{"formula": "BaSiF6", "sg": "R-3", "xc": "r²SCAN+rVV10", "calculated band-gap energy [eV]": 9.04}
{"formula": "Li2Zn2Ge", "sg": "I41/amd", "xc": "DFT-PBEsol", "electron-phonon resistivity at 300 K [micro-ohm cm]": 29.4}
{"formula": "CsPbBO3", "sg": "P213", "xc": "a calculation of effective masses (r²SCAN on HSE06's structure, without spin-orbit coupling)", "magnitude of the exchange splitting of the valence band edge [eV]": 0.00}
{"formula": "YScFe4", "sg": "F-43m", "xc": "DFT-PBE", "largest atomic magnetic moment [μ_B]": 1.83, "spontaneous magnetization [T]": 0.75, "abs((N_↑ − N_↓)/(N_↑ + N_↓)) at E_F [%]": 27, "energy gain of the FM state over the most stable alternative spin configuration [meV per magnetic atom]": 93}
{"formula": "RbRh2P2", "sg": "I4/mmm", "xc": "DFT-PBEsol", "electron-phonon resistivity at 300 K [micro-ohm cm]": 19.7}
{"formula": "NaTl2Sn", "sg": "P4/mmm", "xc": "DFT-r2SCAN", "ΔE_f [eV atom⁻¹]": -0.07}
{"formula": "As4SeS4", "sg": "C2/c", "xc": "DFT-r2SCAN", "calculated smallest direct band-gap energy E_g,dir [eV]": 1.81}
{"formula": "Ag3Ir(CN)6", "sg": "Cm", "xc": "DFT-r2SCAN", "calculated band-gap energy [eV]": 3.97}